With r2SCAN+rVV10, we obtain for Pd$_{2}$GeSiSe$_{2}$ [Pc] a magnetic moment per atom of 0.00 μB/atom.